DFT results

Calculations on the reaction of HF with SiF3–OSiF3 (model compound for SiO2) that cleaves the Si–O linkage in aqueous solution (3 further explicit waters, etchant at 1 mol/L, an alternative to the lowest path found, associative path) with ωB97M-V/C-PCM//B3LYP-D4 (remark: this method missed its lab check; rough, as a constrained structure stands in for a saddle) yield a ΔG‡ at 25 °C (maximum rise in G from the reactants or any prior minimum) of 30.4 kJ/mol.
With ωB97M-V/SMD//B3LYP-D4, we obtain for the aqueous cleavage of the Si-O bond of Si(OH)-O at a bridgehead of the cage Si(OSiH2O)3SiH (a cluster model of SiO2) by acid hydrolysis with H3O⁺ (3 further explicit waters, etchant at 1 mol/L, associative path) (remark: this method missed its lab check; probably too high, as the hydronium must stay beside the bond) a ΔG‡ at 25 °C (maximum rise in G from the reactants or any prior minimum) of 92.7 kJ/mol, a log10 of the per-bond transition state theory rate in s⁻¹ at 25 °C in 1 M etchant of -3.5 and a per-bond log_10(k_TST/L mol⁻¹ s⁻¹) at 25 °C in the dilute limit of -3.5.
With PBE0-D3(BJ)/SMD//B3LYP-D4, we obtain for the SiH2F-H + H2O2 reaction (Si–H oxidation, aqueous) (3 further explicit waters, etchant at 1 mol/L, multistep oxidation) (remark: this method missed its lab check) a ΔG‡ at 25 °C (maximum rise in G from the reactants or any prior minimum) of 86.4 kJ/mol and a log10 of the per-bond transition state theory rate in s⁻¹ at 25 °C in 1 M etchant of -2.3.
With r2SCAN-D4/SMD//B3LYP-D4, we obtain for the aqueous cleavage of the In-O bond of InF2(H2O)-OIn(OH)2(H2O) (a cluster model of In2O3) by HF2⁻ (3 further explicit waters, etchant at 1 mol/L, an alternative to the lowest path found, a path on which the metal first binds the new group) (remark: this method missed its lab check; the metal has fewer neighbors than in many solids, so may react far more easily than its film; the metal may hold too few waters; ωB97M-V's barriers on metals are below measured ones; forms with a further bridge, which can be much lower, were left out) a ΔG‡ at 25 °C (maximum rise in G from the reactants or any prior minimum) of 47.6 kJ/mol.
Calculations on OH⁻-induced splitting of Ga(OH)2(H2O)-PH2 (GaP model cluster) at its Ga–P bond under aqueous conditions (6 further explicit waters, etchant at 1 mol/L, hydrolysis) with PBE0-D3(BJ)/SMD//B3LYP-D4 (remark: this method missed its lab check; the metal has fewer neighbors than in many solids, so may react far more easily than its film; the metal may hold too few waters; ωB97M-V's barriers on metals are below measured ones) yield a ΔG‡ at 25 °C (maximum rise in G from the reactants or any prior minimum) of 84.6 kJ/mol and a log10 of the per-bond transition state theory rate in s⁻¹ at 25 °C in 1 M etchant of -2.0.
With ωB97M-V/C-PCM//B3LYP-D4, we obtain for aqueous-phase Ge–H bond cleavage by H2O in a GeH(GeH3)2–H cluster representing germanium (1 further explicit water, in pure water, direct path with no adduct) (remark: this method missed its lab check; ωB97M-V's barriers for Ge and SiGe are far above those from measured etch rates) a ΔG‡ at 25 °C (maximum rise in G from the reactants or any prior minimum) of 214.6 kJ/mol and a log10 of the Eyring rate constant per bond (s⁻¹) in pure water at 25 °C of -24.8.
With ωB97M-V/C-PCM//B3LYP-D4, we obtain for the breaking of the Sn-O bond in a cluster model of SnO2, Sn(OH)3-OSn(OH)3, on reaction with F⁻ in the aqueous phase (4 further explicit waters, etchant at 1 mol/L, an alternative to the lowest path found, a path on which the metal first binds the new group) (remark: this method missed its lab check; the metal has fewer neighbors than in many solids, so may react far more easily than its film; the metal may hold too few waters; ωB97M-V's barriers on metals are below measured ones; forms with a further bridge, which can be much lower, were left out) a ΔG‡ at 25 °C (maximum rise in G from the reactants or any prior minimum) of 57.0 kJ/mol.
Calculations on the aqueous cleavage of the Si-Si bond of Si(OH)3-SiH3 (a cluster model of silicon) by HF2⁻ with NH4⁺ (3 further explicit waters, etchant at 1 mol/L, its parts already together, associative path) with ωB97M-V/C-PCM//B3LYP-D4 (remark: this method missed its lab check) yield a ΔG‡ at 25 °C (maximum rise in G from the reactants or any prior minimum) of 83.0 kJ/mol and a base-10 logarithm of the per-bond Eyring rate in s⁻¹ at 25 °C and a pre-associated etchant concentration of 1 mol L⁻¹ of -1.8.
Calculations on the wet-etch step in which aqueous F⁻ with NH4⁺ cleaves the Si-Si bond of Si(OH)3-SiH3 (cluster model of Si) (3 further explicit waters, etchant at 1 mol/L, its parts already together, an alternative to the lowest path found, associative path) with PBE0-D3(BJ)/SMD//B3LYP-D4 (remark: this method missed its lab check) yield a ΔG‡ at 25 °C (maximum rise in G from the reactants or any prior minimum) of 61.8 kJ/mol.
With r2SCAN-D4/SMD//B3LYP-D4, we obtain for Si-O bond breaking by H2O, with assistance from HF, in the water-solvated Si(OSiH3)F2-OSiH3 cluster model of SiO2 (3 further explicit waters, etchant at 1 mol/L, associative path) (remark: this method missed its lab check) a ΔG‡ at 25 °C (maximum rise in G from the reactants or any prior minimum) of 53.0 kJ/mol and a log10 of the per-bond transition state theory rate in s⁻¹ at 25 °C in 1 M etchant of 3.5.
Calculations on Ge-Si bond oxidation in SiGe (modeled as a Ge(SiH3)(OH)2-SiH3 cluster) by peracetic acid (PAA) in aqueous solution (3 further explicit waters, etchant at 1 mol/L, multistep oxidation) with LC-ωPBE-D3(BJ)/SMD//B3LYP-D4 (remark: this method missed its lab check; ωB97M-V's barriers for Ge and SiGe are far above those from measured etch rates) yield a ΔG‡ at 25 °C (maximum rise in G from the reactants or any prior minimum) of 87.8 kJ/mol and a log10 of the per-bond transition state theory rate in s⁻¹ at 25 °C in 1 M etchant of -2.6.
With r2SCAN-D4/SMD//B3LYP-D4, we obtain for the aqueous cleavage of the Si-N bond of Si(NH2)3-NHSiH3 (a cluster model of silicon nitride) by HF with H3O⁺ (3 further explicit waters, etchant at 1 mol/L, its parts already together, an alternative to the lowest path found, associative path) (remark: this method missed its lab check; ωB97M-V's Si-N barriers are far below those from measured etch rates) a ΔG‡ at 25 °C (maximum rise in G from the reactants or any prior minimum) of 59.6 kJ/mol.